solid Cr(C4H7)(C5H5)(CO)2 (C4H7 has SMILES C=C([CH2-])C) (molecular solid, P21/c, 4 f.u. per primitive cell) was studied in rev-vdW-DF2 (remark: this method missed its lab check on differences between like compounds; melting and decomposition are ignored; this method overstates metal-organics' vapor pressures, on average over tenfold; this functional's sublimation energies depend on the pseudopotentials), where its log10(p<sub>vap</sub>/Pa) at 25 °C equals -0.8, its log10(p<sub>vap</sub>/Pa) at 50 °C equals 0.5, its log10(p<sub>vap</sub>/Pa) at 100 °C equals 2.6, its log10(p<sub>vap</sub>/Pa) at 150 °C equals 4.1 and its sublimation temperature T<sub>sub</sub> at a vapour pressure of 1 mmHg equals 361 K.

4H-SiC:Be (P63mc, [Be] = 3.0×10²¹ cm⁻³, 6.25% of C sites) (periodic neutral impurity centers of 3m symmetry, pseudo-cubic site with a first shell of 4 Si, pristine r2SCAN lattice vectors, non-SOC calculation) was studied in TASK on r2SCAN geometries (remark: not checked against measurements; another form is close in energy, and other methods may prefer it; the conduction band edge is ill-defined), where its doping-induced shift of the lowest level of the split conduction band edge (minority spin) equals -0.012 eV, its minority-spin spectral weight of the lowest CBM sublevel equals 49 %, its dopant-induced shift ΔE of the second-lowest sublevel of the minority-spin conduction-band edge equals 0.428 eV, its host CBM character of the second-lowest CBM-derived minority-spin level equals 26 %, its minority-spin doping-induced shift of the third-lowest split conduction band edge level equals 0.584 eV and its spectral weight of the third-lowest CBM-derived level (minority spin) equals 17 %.

Ir diffusion by exchange with a vacancy in Nb<sub>4</sub>N<sub>3</sub> (space group I4/mmm) (replacing niobium, with a niobium-site vacancy as its partner) was studied in PBEsol on r2SCAN geometries (remark: not checked against measurements; activation energies built on it missed their lab check), where its migration energy in the (001) plane equals 3.73 eV, its upper limit on the migration energy for diffusion in all three dimensions equals 4.34 eV and its highest saddle-point energy for solute jumps, relative to the most stable solute–vacancy pair equals 2.11 eV.

Within HSE06+D3(BJ), a complex of one oxygen vacancy and 2 fluorine atoms near the interface of amorphous Al<sub>2</sub>O<sub>3</sub> on single-layer MoS<sub>2</sub> (in the amorphous Al<sub>2</sub>O<sub>3</sub>, 1.5 Å away from interface 1) (remark: one site in one model; includes a wider rearrangement of the stack; a lower structure may be missing; not checked against measurements) is found to have a binding energy (positive if bound) relative to 2 separate atoms of interstitial F 5.2 Å into the amorphous Al2O3 (Fermi level at the VBM of monolayer MoS2) of 0.96 eV, a binding energy (positive if bound) relative to 2 separate atoms of interstitial F 5.2 Å into the amorphous Al2O3 (Fermi level at mid-gap of monolayer MoS2) of 0.96 eV and a binding energy (positive if bound) relative to 2 separate atoms of interstitial F 5.2 Å into the amorphous Al2O3 (Fermi level at the CBM of monolayer MoS2) of 0.96 eV.

Within DD-PBE0, F_O in amorphous In-Ga-Zn-O (In:Ga:Zn = 2:2:1) (O site originally coordinated by four In atoms at 2.10, 2.11, 2.16 and 2.65 Å) (remark: a learned potential made the glass; not checked against measurements; one site in one model; one of its charges may have a lower form; includes a lasting rearrangement of the glass) is found to have an E<sub>c</sub> − ε(+1/-1) of 0.01 eV.

the first transition state in the aqueous cleavage of the Si-H bond of SiH2(OH)-H by F⁻ (3 further explicit waters, etchant at 1 mol/L, associative path; at this point: Si-F forms) was studied in ωB97M-V/SMD//B3LYP-D4, where its Si-H Wiberg bond order (bond to the leaving group) equals 0.85, its q<sub>IAO</sub>(central Si) equals 1.04 e, its leaving-hydrogen IAO charge equals -0.25 e and its Si-F WBO (bond being formed) equals 0.18.

The etch step *TiCl2 + HCl(g) → *TiCl2-Cl + H (on 1 O) (HCl splitting its H-Cl bond; once the site has reacted with 2 HCl) on bare anatase TiO<sub>2</sub>(001) surface (A = 1.28 nm² per surface cell) was studied in r2SCAN+rVV10 (remark: not checked against measurements; the reference surface relaxed to a lower form; the surface is metastable, as it has a lower form), where its adsorption energy of the reactant in the initial state, negative when bound equals -0.31 eV and its reaction energy with the separated reactants as the zero of energy equals -0.81 eV.

The (Vac<sub>Os</sub>–C<sub>i</sub>) defect complex in OsSi (osmium monosilicide) (space group Pm-3m) was studied in LAK + defect scattering theory (remark: not checked against measurements; spin-orbit coupling would change it), where its specific residual resistivity (dilute limit) equals 19.9 μΩ cm per at.%.

Within RPBE, C<sub>2</sub>H<sub>6</sub> on clean Ta(110) (non-dissociative adsorption, θ = 0.81 nm⁻²) (remark: the same calculation in r2SCAN+rVV10 missed its lab check) is found to have an electronic adsorption energy ΔE<sub>ads</sub>, exothermic negative of -0.01 eV.

the reaction 19 TaN(s) + Ta(N(CH3)2)5(g) → 4 Ta5N6(s) + 5/2 C(s) + 15/2 CH4(g) was studied in r2SCAN+rVV10//rev-vdW-DF2 (remark: this method missed its lab check, putting depositions too far uphill), where its reaction energy (electronic) equals -8.12 eV, its free energy of reaction, ΔG<sub>r</sub>, at 200 °C and a partial pressure of 1 bar for each gas equals -13.24 eV, its free energy of reaction, ΔG<sub>r</sub>, at 300 °C and a partial pressure of 1 bar for each gas equals -14.14 eV and its free energy of reaction, ΔG<sub>r</sub>, at 400 °C and a partial pressure of 1 bar for each gas equals -15.01 eV.

Within r2SCAN with half a core hole, an O atom (neighbours Zn at 1.88 Å (which has 3 O), In at 2.07 Å (5 O), In at 2.15 Å (5 O), Zn at 2.22 Å (5 O)) in amorphous In-Ga-Zn-O (In:Ga:Zn = 2:1:3) (quenched structure 3, no defects, broadening of 1 eV, energy axis shifted so the ZnO peak matches experiment) (remark: not checked against measurements; a learned potential made the glass) is found to have an oxygen K-edge photoabsorption cross section at peak 1 of 2 of 1.11 Mb and an O K-edge absorption cross section at the 2nd of 2 peaks of 0.75 Mb.

A Se atom (in HSe; bonded to H, and to Si and Ti of the surface) of reacted H2Se (split into HSe (on Si and Ti) and H (on Si and Ti)) on clean (001) face of TiSi<sub>2</sub> in the C54 structure (surface coverage 0.64 nm⁻²) was studied in r2SCAN+rVV10 (remark: the thin slab distorts; the surface is metastable, as it has a lower form; other products may be lower), where its d_Se-H equals 1.48 Å, its distance from adsorbate Se to the bonded surface Si atom equals 2.52 Å, its distance from adsorbate Se to the bonded surface Ti atom equals 2.69 Å and its Δz above the uppermost heavy atom of the adsorbate-free surface equals 2.2 Å.

A C atom (bonded to H and 2 C; one of 5 alike) of intact adsorbed aniline on hydroxylated α-Al<sub>2</sub>O<sub>3</sub>(0001) substrate with 5.1 × 10¹⁴ terminal and 5.1 × 10¹⁴ bridging OH groups per cm² (surface coverage 0.73 nm⁻²) was studied in PBEsol ΔSCF on r2SCAN+rVV10 geometries (remark: not checked against measurements; at best metastable, as a reacted form is lower; a bond of the surface opens), where its core-level C 1s binding-energy shift relative to C bonded to H and 2 C in gaseous aniline, a mean over 5 such atoms equals 1.21 eV.

A Ga atom (bonded to 4 O; 3.58 Å from the defect) at interstitial H (charge -1; as a hydroxyl; nearest metals Ga at 2.3 Å, Ga at 2.5 Å, Ga at 2.6 Å, Zn at 2.7 Å and Ga at 2.9 Å) in amorphous oxide of Ga and Zn in the atomic ratio 5:1 was studied in LAK on r2SCAN geometries (remark: such values missed their lab check; a learned potential made the glass; metals trap two of the electrons; the sign means little, as η is near 1), where its C_Q(⁷¹Ga) equals -18.0 MHz.

Within DD-r2SCAN, an Au<sub>Zr</sub> center in monoclinic zirconium(IV) oxide (net magnetization 0 μB (q = +1), 1 μB (q = 0)) (remark: one charge is never the lowest (negative U); one vibration describes it poorly; such values missed their lab check) is found to have an energy of the effective phonon mode at charge +1, 1D configuration coordinate for the +1/0 transition of 87 meV, a S<sub>HR</sub> in charge state 0, from the geometry of charge state +1 of 88 and an energy of the effective phonon mode at charge 0, 1D configuration coordinate for the +1/0 transition of 30 meV.

the reaction Hf(CH2)(CH3)Cp2* → Hf(CH3)Cp2* + CH2* on Si-terminated HfSi(210) (axes b < c < a) was studied in r2SCAN+rVV10//rev-vdW-DF2 (remark: the same calculation in rev-vdW-DF2 missed its lab check), where its forward barrier E<sub>a</sub>,fwd, referenced to the adsorbed reactant equals 0.98 eV.

The etch step (*N)2(*NH)Si(OH) + H2O(g) + NH3(g) → (*N)2Si(OH)2···*NH2 + NH3(g) (H2O adding across the Si-N back bond (to *NH), with NH3 as the proton's relay) on β-Si<sub>3</sub>N<sub>4</sub>(0001) (NH<sub>2</sub>: 6.0 nm⁻², NH: 6.0 nm⁻²) (1.50 nm² slab model) was studied in HSE06-D3(BJ)//r2SCAN+rVV10 with a CCSD(T) cluster correction (remark: not checked against measurements), where its total binding energy of the two coadsorbed reactants relative to the free molecules and surface (negative if bound) equals -0.85 eV, its ΔE (separated reactants → separated products) equals 1.28 eV and its adsorbed product complex energy with respect to the isolated reactants equals 0.85 eV.

Within HSE06, the (Vac<sub>N</sub>–Fe<sub>Ga</sub>) defect complex in GaN (gallium mononitride) (net magnetization 4 μB (q = 0), 3 μB (q = -1)) is found to have an ε(0/-1) − E<sub>v</sub> of 2.65 eV and an E<sub>c</sub> − ε(0/-1) of 0.56 eV.

Nb_4 on clean Si(100)-p(2×2) with buckled dimers (most stable structure located, not reacted with the substrate) was studied in rev-vdW-DF2 (remark: the same calculation in r2SCAN+rVV10 missed its lab check; an atom lies within the surface; may include a change of the surface itself; a cluster fell apart in this method; the flat form isn't level), where its energy per atom above the bulk-metal reference equals 0.69 eV.

Within HSE06, the (F<sub>C</sub>–Be<sub>Si</sub>) defect complex in 4H-carborundum (4H polytype, charge 0, spin 1/2, on the hexagonal site of Si and the quasi-cubic site of C, about C1 symmetry, nucleus: Si with 4 C at 1.88 to 1.89 Å, 2.91 Å from the atom with the most spin) (remark: this charge is never the stable one; the isotropic part lacks core polarization) is found to have an eigenvalue of A(²⁹Si) closest to zero of -32.3 MHz, a ²⁹Si principal hyperfine coupling constant (intermediate in magnitude) of -33.5 MHz and a ²⁹Si principal hyperfine coupling constant of largest magnitude of -39.1 MHz.

An O atom (bonded to 2 In and 1 Ga; 3.39 Å from the defect) at an O vacancy holding two H (charge +2; as one H on metal and a hydroxyl; the missing O was bonded to 1 In, 1 Ga and 1 Zn; nearest metals Ga at 1.7 Å, In at 2.3 Å, Zn at 2.4 Å, In at 3.3 Å and Zn at 3.4 Å) in amorphous In-Ga-Zn-O (In:Ga:Zn = 2:1:2) was studied in LAK on r2SCAN geometries (remark: such values missed their lab check; a learned potential made the glass), where its ¹⁷O quadrupole coupling constant (C_Q) equals 4.27 MHz.

An O atom (of a hydroxyl; neighbours In at 2.18 Å (which has 5 O), In at 2.30 Å (5 O), In at 2.35 Å (6 O); H at 0.977 Å; 0.98 Å from the defect) at interstitial H (charge +1; as a hydroxyl; nearest metals In at 2.6 Å, In at 2.6 Å, In at 2.7 Å, Ga at 2.8 Å and Ga at 2.8 Å) in a-InGaZnO<sub>4</sub> (low density, 5.53 g/cc) (1 eV broadening, energies calibrated against the measured ZnO peak) was studied in LAK with a full core hole on r2SCAN geometries (remark: such values missed their lab check; a learned potential made the glass; includes a lasting rearrangement of the glass), where its photon energy at which the O K-edge absorption cross section first reaches 0.25 Mb equals 533.38 eV, its center of gravity of the O K-edge absorption from 528 to 548 eV equals 539.23 eV, its O K-edge NEXAFS peak position (1st of 3) equals 536.1 eV, its photon energy of O K-edge absorption peak 2 of 3 equals 538.6 eV and its oxygen K-edge NEXAFS peak position (3rd peak out of 3) equals 546.6 eV.

The (Mo<sub>In</sub>–C<sub>O</sub>) defect complex in bixbyite diindium trioxide (space group Ia-3) (q = +1, 6-fold coordinated In site, host In–O bond lengths 2.13–2.23 Å) was studied in r2SCAN, where its Bader atomic charge at a single O site (distance to defect centre: 2.2 Å) equals -1.22 e, its Bader atomic charge at a single O site (distance to defect centre: 2.3 Å) equals -1.21 e, its Bader charge of one O atom 2.4 Å from the defect center (lower value of the 2 types at that distance) equals -1.28 e, its O QTAIM charge (single atom, 2.4 Å from the defect centre, higher-valued of 2 site types there) equals -1.22 e, its Bader atomic charge at a single In site (distance to defect centre: 2.7 Å) equals 1.88 e and its In Bader charge averaged over 2 atoms located 3.0 Å from the center of the defect equals 1.86 e.

the reaction CoCp(CO)2* → Co(CO)2* + (Cp)* on Si-terminated CoSi2(111) precovered with 2.0 (Cp) per nm² (lateral cell area: 1.49 nm²) was studied in harmonic transition-state theory on r2SCAN+rVV10//rev-vdW-DF2 (remark: the same calculation in rev-vdW-DF2 missed its lab check on clean surfaces' barriers; the layer rearranges into a higher form than its reference, and a lower one may exist; the search may have missed a lower arrangement of the layer; DFT didn't follow the whole path; may be too fast, as any rise to the separated fragments isn't counted), where its log10 of the forward rate constant in s⁻¹ at 200 °C equals -3.7, its log10 of the forward rate constant in s⁻¹ at 300 °C equals -0.6 and its log10 of the forward rate constant in s⁻¹ at 400 °C equals 1.6.

Within r2SCAN, an O atom (bonded to 1 In and 3 Zn; 2.99 Å from the defect) at an O vacancy holding two H (charge 0; as two H on metals; the missing O was bonded to 2 In and 1 Zn; nearest metals Zn at 1.8 Å, In at 1.9 Å, In at 2.4 Å, In at 3.1 Å and Zn at 3.6 Å) in amorphous oxide of In and Zn in the atomic ratio 1:2 (remark: not checked against measurements; a learned potential made the glass; with the core hole its sign may differ) is found to have an initial-state O 1s binding energy relative to the average for oxygen in the defect-free film of 0.41 eV and an initial-state O 1s core-level binding energy shift relative to the same atom in the defect-free structure of 0.13 eV.

PH adsorbed on Al/Cu-terminated η2-CuAl(001) (axes b < c < a) was studied in rev-vdW-DF2 (remark: this method missed its lab check), where its formation energy (reference species: PH<sub>3</sub>(g), H<sub>2</sub>(g)) equals -1.08 eV.

Within r2SCAN+rVV10, a surface Zn atom (bonded to 2 F and 2 O, and to Cl of the adsorbate; 1.3 Å below the adsorbate-free surface's top heavy atom) beside reacted TiCl4 (split into Cl3Ti (on F, O and Zn) and Cl (on Zn)) on wurtzite ZnO(10-10) face after fluorination to 11.9 F atoms per nm² (surface coverage 0.75 nm⁻²) (remark: the surface is metastable, as it has a lower form; other products may be lower) is found to have a smallest bond length d(Zn–F) of 1.94 Å, a length of the longest zinc–fluorine bond of 2.07 Å, a smallest bond length d(Zn–O) of 2.05 Å, a length of the longest zinc–oxygen bond of 2.09 Å and a zinc–chlorine bond distance to the adsorbate of 2.35 Å.

The (111) surface plane of CdS (cadmium monosulfide) (space group F-43m) (step-cut slab, t = 20.4 Å, 2D cell parameters 8.31 Å, 8.31 Å and 60°, on one side, S at 0.12 Å inward of the atom nearest the vacuum) was studied in r2SCAN (remark: may depend on the slab's thickness), where its Bader effective charge Q equals -0.93 e and its shortest S-Cd interatomic distance equals 2.555 Å.

Within rev-vdW-DF2 on r2SCAN+rVV10 geometries, the reaction Si-CH3 + H2S → Si-SH + CH4 of one molecule with one Si-CH3 bond in Si<sub>30</sub>C<sub>10</sub>O<sub>55</sub>H<sub>30</sub> model of organosilicate glass (SiCOH) with a methyl-to-silicon ratio of 1:3 (minimum from a search over such bonds) (remark: the same calculation in r2SCAN+rVV10 missed its lab check on reaction energies; the glass is a bond-switching model) is found to have a net reaction energy (zero at infinitely separated molecule and glass, byproduct evolved as free gas, exothermic negative) of -0.64 eV.

Within HISS, F on O's site in amorphous In-Zn oxide (In:Zn = 2:1) (at an O site originally bonded to In at 2.09 Å, In at 2.22 Å, In at 2.25 Å, Zn at 2.47 Å) (remark: a learned potential made the glass; not checked against measurements; one site in one model; includes a lasting rearrangement of the glass) is found to have a Fermi level, counted upwards from the conduction band minimum, at which the ion takes two electrons and parts into a neutral O vacancy and a distant ion (charge +1) of 0.23 eV.

Within r2SCAN, an O atom (bonded to 3 In and 1 Ga; 3.12 Å from the defect) at interstitial H (charge +1; as a hydroxyl; nearest metals Ga at 2.2 Å, In at 2.6 Å, In at 3.0 Å, Ga at 3.1 Å and In at 3.2 Å) in amorphous oxide of In and Ga in the atomic ratio 3:1 (remark: not checked against measurements; a learned potential made the glass; without the cell's charged background, about 0.2 eV higher per unit of positive charge; with the core hole its sign may differ) is found to have an initial-state O 1s binding energy relative to the average for oxygen in the defect-free film of 0.47 eV and an initial-state O 1s core-level binding energy shift relative to the same atom in the defect-free structure of 0.48 eV.

Within PBEsol ΔSCF on HSE06 geometries, an O atom (bonded to 3 Al at 1.79 to 1.90 Å; 3.4 Å from the defect's centre; 3.8 Å into the amorphous Al2O3 from the other interface) at an O vacancy (charge +2; 4.4 Å into the amorphous Al2O3 from the interface) in a stack of a-Al<sub>2</sub>O<sub>3</sub>/a-SiO<sub>2</sub> stack (remark: atoms' shifts narrowly missed their lab check; one small model of the interface; includes a wider rearrangement of the stack) is found to have a defect-induced shift in the O 1s binding energy of the same atom of 1.04 eV, an initial-state contribution to the O 1s core-level shift relative to the same atom without the defect of 0.97 eV and a final-state term of ΔE<sub>B</sub>(O 1s) relative to the same atom in the defect-free model of 0.07 eV.